Relaxed structures from a DFT study of these cases:
- interstitial S in AuAl2 (Fm-3m); S takes a site of Au and pushes that atom out
- a neutral Al vacancy in AuAl2 (Fm-3m)
- S trapped at a vacancy of Al in AuAl2 (Fm-3m)
- a neutral Au vacancy in AuAl2 (Fm-3m)
- S trapped at a vacancy of Au in AuAl2 (Fm-3m)
- S migration by the interstitial mechanism in AuAl2 (Fm-3m); at rest S takes a site of Au and pushes that atom out

They can include metastable forms, forms that only their symmetry keeps from distorting, and reference structures, such as a clean host or a free molecule. Many lattices were held, and may come from another functional. Learned potentials proposed many of the starting structures, and made any amorphous part.

A supercell (64 Al, 32 Au and 1 S atoms), relaxed in r2SCAN:
97
Lattice="0 -12.0103 0 -12.0103 0 0 0 0 -12.0103" pbc="T T T"
Al -10.005 -11.073 -11.074
Al -7.433 -1.558 -10.591
Al -7.329 -10.546 -10.547
Al -4.466 -10.522 -10.523
Al -1.519 -10.507 -10.508
Al -7.473 -7.483 -10.533
Al -4.504 -7.497 -10.506
Al -1.569 -7.468 -10.526
Al -10.465 -7.389 -10.545
Al -10.516 -4.497 -10.513
Al -7.494 -4.509 -10.506
Al -4.5 -4.489 -10.512
Al -1.51 -4.515 -10.501
Al -10.54 -1.625 -10.497
Al -4.468 -1.517 -10.512
Al -1.51 -1.506 -10.506
S -9.971 -9.506 -9.509
Au -6.006 -9.009 -9.01
Au -9.005 -5.984 -9.001
Au -3.034 -5.983 -8.999
Au -5.996 -2.995 -9.008
Au -0.024 -3.025 -8.991
Au -8.887 -0.179 -8.99
Au -3.006 -0.006 -9.003
Au -0.232 -8.873 -8.875
Al -7.473 -10.533 -7.484
Al -4.504 -10.505 -7.498
Al -1.569 -10.524 -7.469
Al -7.513 -7.506 -7.508
Al -4.527 -7.507 -7.507
Al -10.51 -4.492 -7.487
Al -7.504 -4.507 -7.506
Al -4.519 -4.497 -7.493
Al -1.523 -4.495 -7.494
Al -10.515 -1.523 -7.501
Al -4.495 -1.498 -7.499
Al -1.519 -1.517 -7.508
Al -10.464 -10.544 -7.391
Al -10.524 -7.409 -7.411
Al -1.597 -7.411 -7.412
Al -7.434 -1.555 -7.428
Au -5.982 -12.009 -5.985
Au -9.005 -9 -5.986
Au -3.034 -8.999 -5.983
Au -6.014 -6.008 -6.009
Au -0.019 -5.959 -5.96
Au -9.005 -3.002 -5.997
Au -3.012 -3.002 -5.999
Au -0.013 -0.004 -6.024
Al -10.517 -10.512 -4.498
Al -7.494 -10.505 -4.51
Al -4.5 -10.511 -4.49
Al -1.51 -10.501 -4.516
Al -10.51 -7.486 -4.494
Al -7.505 -7.506 -4.509
Al -4.519 -7.493 -4.498
Al -1.523 -7.493 -4.496
Al -10.5 -4.492 -4.493
Al -7.501 -4.509 -4.51
Al -4.512 -4.51 -4.511
Al -1.525 -4.483 -4.484
Al -10.51 -1.506 -4.518
Al -7.492 -1.504 -4.5
Al -4.494 -1.501 -4.497
Al -1.5 -1.507 -4.514
Au -5.996 -9.007 -2.996
Au -0.024 -8.991 -3.025
Au -9.005 -5.997 -3.003
Au -3.012 -5.998 -3.003
Au -12.007 -3.005 -3.007
Au -5.997 -3.01 -3.011
Au -9.006 -0.017 -3.022
Au -2.977 -0.001 -3.016
Al -7.434 -10.59 -1.558
Al -10.54 -10.496 -1.626
Al -7.434 -7.427 -1.556
Al -4.468 -10.511 -1.518
Al -1.51 -10.505 -1.507
Al -10.515 -7.5 -1.524
Al -4.496 -7.498 -1.499
Al -1.519 -7.507 -1.518
Al -10.51 -4.516 -1.507
Al -7.492 -4.499 -1.504
Al -4.494 -4.496 -1.502
Al -1.5 -4.512 -1.509
Al -10.505 -1.522 -1.523
Al -7.496 -1.52 -1.521
Al -4.461 -1.532 -1.533
Al -1.5 -1.512 -1.512
Au -8.887 -8.988 -0.18
Au -3.007 -9.002 -0.008
Au -5.982 -5.984 0.001
Au -0.013 -6.022 -0.005
Au -9.006 -3.021 -0.018
Au -2.977 -3.015 -0.002
Au -5.929 -0.044 -0.044
Au -0.039 -0.016 -0.017

A supercell (64 Al, 32 Au and 1 S atoms), relaxed in r2SCAN:
97
Lattice="0 -12.0103 0 -12.0103 0 0 0 0 -12.0103" pbc="T T T"
Au -0.019 -11.976 -11.976
Au -0.02 -6.043 -11.975
Al -10.318 -10.707 -10.706
Al -10.318 -7.312 -10.705
Al -7.412 -10.556 -10.556
Al -1.647 -10.581 -10.582
Al -7.413 -7.462 -10.556
Al -1.649 -7.435 -10.582
Al -7.473 -4.483 -10.554
Al -7.473 -1.525 -10.554
Al -4.524 -10.527 -10.526
Al -4.524 -7.492 -10.526
Al -10.511 -4.471 -10.517
Al -4.507 -4.482 -10.515
Al -1.506 -4.492 -10.499
Al -10.51 -1.537 -10.517
Al -4.506 -1.525 -10.514
Al -1.506 -1.515 -10.5
Au -9.418 -9.01 -9.01
Au -5.992 -9.009 -9.009
S -0.67 -9.006 -9.01
Au -3.037 -5.983 -9.009
Au -8.947 -5.921 -9.009
Au -6.022 -3.004 -9.009
Au -0.001 -3.003 -9.008
Au -8.947 -0.086 -9.009
Au -3.036 -0.024 -9.008
Al -7.413 -10.556 -7.462
Al -4.524 -10.527 -7.491
Al -7.413 -7.462 -7.462
Al -4.524 -7.491 -7.491
Al -10.51 -4.471 -7.5
Al -7.473 -4.483 -7.464
Al -4.507 -4.482 -7.503
Al -1.506 -4.492 -7.518
Al -10.51 -1.537 -7.5
Al -7.473 -1.525 -7.464
Al -4.507 -1.526 -7.503
Al -1.506 -1.515 -7.517
Al -1.646 -10.58 -7.436
Al -1.648 -7.436 -7.436
Al -10.318 -10.706 -7.312
Al -10.319 -7.312 -7.313
Au -0.019 -11.976 -6.041
Au -3.037 -9.009 -5.983
Au -5.969 -5.973 -5.973
Au -0.02 -6.042 -6.042
Au -9.014 -3.004 -5.996
Au -2.98 -3.004 -6.004
Au -5.968 -0.035 -5.973
Au -8.948 -9.009 -5.922
Al -7.474 -10.554 -4.483
Al -10.51 -10.517 -4.47
Al -4.507 -10.515 -4.482
Al -1.506 -10.499 -4.492
Al -10.511 -7.501 -4.471
Al -7.474 -7.464 -4.483
Al -4.507 -7.503 -4.482
Al -1.506 -7.518 -4.492
Al -10.522 -4.515 -4.514
Al -7.51 -4.495 -4.495
Al -4.478 -4.489 -4.489
Al -1.479 -4.509 -4.509
Al -10.521 -1.494 -4.514
Al -7.51 -1.513 -4.495
Al -4.477 -1.518 -4.489
Al -1.479 -1.499 -4.508
Au -6.022 -9.009 -3.004
Au -0.001 -9.008 -3.003
Au -9.014 -5.996 -3.003
Au -2.981 -6.004 -3.004
Au -12.001 -3.004 -3.003
Au -5.998 -3.004 -3.003
Au -9.014 -0.012 -3.003
Au -2.98 -0.003 -3.004
Al -7.473 -10.554 -1.524
Al -10.51 -10.517 -1.536
Al -4.507 -10.515 -1.526
Al -1.506 -10.5 -1.515
Al -10.51 -7.501 -1.536
Al -7.473 -7.464 -1.525
Al -4.507 -7.503 -1.526
Al -1.506 -7.517 -1.515
Al -10.522 -4.515 -1.493
Al -7.51 -4.495 -1.512
Al -4.477 -4.489 -1.518
Al -1.479 -4.509 -1.498
Al -10.521 -1.493 -1.493
Al -7.51 -1.513 -1.512
Al -4.477 -1.518 -1.518
Al -1.479 -1.499 -1.499
Au -8.947 -9.009 -0.086
Au -3.037 -9.009 -0.024
Au -5.968 -5.973 -0.035
Au -9.014 -3.004 -0.011
Au -2.98 -3.003 -0.003
Au -5.968 -0.035 -0.034

A supercell (63 Al, 32 Au and 1 S atoms), relaxed in r2SCAN:
96
Lattice="0 -12.0103 0 -12.0103 0 0 0 0 -12.0103" pbc="T T T"
Au -11.983 -11.982 -11.982
Au -6.013 -11.999 -11.998
Au -3.013 -8.998 -11.997
Au -11.999 -6.014 -11.999
Au -8.998 -3.013 -11.998
Au -3.035 -3.033 -11.975
Al -10.502 -10.503 -10.502
Al -7.509 -10.504 -10.503
Al -4.519 -10.493 -10.492
Al -1.524 -10.504 -10.503
Al -10.503 -7.51 -10.503
Al -7.506 -7.508 -10.513
Al -4.509 -7.503 -10.502
Al -1.5 -7.506 -10.501
Al -10.492 -4.52 -10.493
Al -7.502 -4.509 -10.502
Al -4.513 -4.514 -10.498
Al -1.477 -4.511 -10.5
Al -10.503 -1.524 -10.503
Al -7.505 -1.501 -10.501
Al -4.51 -1.477 -10.5
Al -1.501 -1.502 -10.421
Au -3.013 -11.998 -8.997
Au -6.011 -9.002 -9.001
Au -0.002 -9.018 -9.017
Au -9.001 -6.011 -9.003
Au -2.998 -5.997 -9.014
Au -11.997 -3.015 -8.998
Au -5.995 -2.999 -9.014
Au -9.017 -0.004 -9.016
Al -10.504 -10.505 -7.508
Al -7.507 -10.514 -7.507
Al -4.509 -10.503 -7.502
Al -1.5 -10.502 -7.505
Al -10.512 -7.509 -7.508
Al -7.505 -7.506 -7.505
Al -4.499 -7.506 -7.506
Al -1.5 -7.508 -7.508
Al -10.501 -4.511 -7.503
Al -7.504 -4.501 -7.507
Al -4.506 -4.508 -7.507
Al -1.5 -4.51 -7.505
Al -10.501 -1.502 -7.505
Al -7.505 -1.5 -7.508
Al -4.509 -1.501 -7.504
Al -1.5 -1.502 -7.508
Au -11.999 -12.001 -6.012
Au -9.002 -9.004 -6.011
Au -2.998 -9.014 -5.997
Au -6.008 -6.01 -6.009
Au -0.002 -6.001 -6
Au -9.011 -3 -5.999
Au -3.01 -3.012 -6.011
Au -5.998 -0.003 -5.997
Al -1.498 -1.504 -4.584
Al -10.492 -10.494 -4.519
Al -7.502 -10.504 -4.508
Al -4.514 -10.498 -4.514
Al -1.477 -10.501 -4.511
Al -10.501 -7.505 -4.509
Al -7.504 -7.508 -4.5
Al -4.507 -7.508 -4.507
Al -1.5 -7.506 -4.51
Al -10.493 -4.519 -4.518
Al -7.506 -4.509 -4.508
Al -4.517 -4.519 -4.518
Al -1.521 -4.515 -4.513
Al -10.497 -1.479 -4.513
Al -7.505 -1.501 -4.509
Al -4.51 -1.523 -4.51
Au -8.998 -11.999 -3.013
Au -3.038 -11.974 -3.032
Au -11.997 -8.999 -3.014
Au -5.996 -9.015 -2.998
Au -9.011 -6 -2.999
Au -3.011 -6.012 -3.011
Au -11.969 -3.042 -3.041
Au -6.011 -3.013 -3.012
Al -10.503 -10.504 -1.523
Al -7.506 -10.502 -1.5
Al -4.511 -10.5 -1.476
Al -1.502 -10.422 -1.5
Al -10.501 -7.507 -1.501
Al -7.505 -7.508 -1.499
Al -4.509 -7.505 -1.5
Al -1.5 -7.508 -1.501
Al -1.498 -4.585 -1.501
Al -10.497 -4.515 -1.477
Al -7.504 -4.51 -1.5
Al -4.51 -4.511 -1.522
Al -10.424 -1.503 -1.502
Al -7.505 -1.502 -1.501
Al -4.586 -1.5 -1.499
S -1.502 -1.513 -1.516
Au -9.016 -9.017 -0.003
Au -5.997 -5.998 -0.002

A supercell (64 Al, 31 Au and 1 S atoms), relaxed in r2SCAN:
96
Lattice="0 -12.0103 0 -12.0103 0 0 0 0 -12.0103" pbc="T T T"
Al -7.481 -10.506 -10.506
Al -4.532 -10.506 -10.506
Al -10.507 -7.48 -10.505
Al -7.508 -7.507 -10.514
Al -4.505 -7.508 -10.515
Al -1.507 -7.48 -10.506
Al -10.507 -4.531 -10.505
Al -7.509 -4.503 -10.514
Al -4.505 -4.504 -10.514
Al -1.507 -4.531 -10.506
Al -7.481 -1.506 -10.506
Al -4.532 -1.506 -10.506
Al -10.43 -10.428 -10.429
Al -1.587 -10.425 -10.425
Al -10.426 -1.586 -10.425
Al -1.587 -1.585 -10.427
Au -6.007 -9.005 -9.005
Au -0.001 -9.03 -9.03
Au -9.007 -6.005 -9.005
Au -3.007 -6.006 -9.005
Au -6.007 -3.006 -9.005
Au -0.002 -2.982 -9.03
Au -9.03 0.001 -9.03
Au -2.983 -0.001 -9.029
Al -10.507 -10.506 -7.48
Al -7.509 -10.515 -7.507
Al -4.504 -10.515 -7.508
Al -1.506 -10.506 -7.48
Al -10.517 -7.508 -7.508
Al -7.507 -7.506 -7.506
Al -4.507 -7.506 -7.505
Al -1.496 -7.508 -7.508
Al -10.516 -4.503 -7.508
Al -7.507 -4.505 -7.505
Al -4.507 -4.506 -7.506
Al -1.497 -4.504 -7.507
Al -10.507 -1.505 -7.481
Al -7.509 -1.496 -7.508
Al -4.505 -1.496 -7.507
Al -1.507 -1.506 -7.48
Au -9.007 -9.005 -6.006
Au -3.007 -9.005 -6.006
Au -6.007 -6.006 -6.006
Au -0.001 -6.005 -6.005
Au -9.006 -3.006 -6.006
Au -3.008 -3.006 -6.006
Au -6.007 0 -6.005
Au -0.002 -0.001 -6.006
Al -10.507 -10.506 -4.531
Al -7.509 -10.515 -4.503
Al -4.505 -10.514 -4.504
Al -1.507 -10.506 -4.531
Al -10.516 -7.508 -4.503
Al -7.507 -7.506 -4.505
Al -4.507 -7.506 -4.506
Al -1.497 -7.508 -4.503
Al -10.515 -4.503 -4.503
Al -7.507 -4.506 -4.506
Al -4.507 -4.506 -4.506
Al -1.498 -4.503 -4.503
Al -10.507 -1.505 -4.531
Al -7.509 -1.496 -4.503
Al -4.505 -1.497 -4.504
Al -1.507 -1.506 -4.532
Au -6.007 -9.005 -3.006
Au -0.002 -9.03 -2.982
Au -9.006 -6.006 -3.006
Au -3.007 -6.006 -3.007
Au -6.007 -3.006 -3.006
Au -0.002 -2.982 -2.982
Au -9.031 -0.001 -2.982
Au -2.984 -0.001 -2.983
Al -10.426 -10.425 -1.587
Al -1.587 -10.426 -1.586
Al -10.427 -1.585 -1.585
Al -1.591 -1.589 -1.589
Al -7.481 -10.506 -1.505
Al -4.532 -10.506 -1.506
Al -10.507 -7.48 -1.505
Al -7.508 -7.507 -1.496
Al -4.505 -7.507 -1.496
Al -1.507 -7.48 -1.505
Al -10.507 -4.531 -1.506
Al -7.509 -4.503 -1.496
Al -4.505 -4.504 -1.497
Al -1.507 -4.532 -1.506
Al -7.481 -1.506 -1.505
Al -4.533 -1.506 -1.506
Au -9.029 -9.028 0.001
Au -2.984 -9.029 -0.001
Au -6.007 -6.005 0
Au -0.002 -6.005 -0.001
Au -9.03 -2.982 -0.001
Au -2.985 -2.983 -0.001
Au -6.006 -0.001 -0.001
S -0.006 0 -0.002
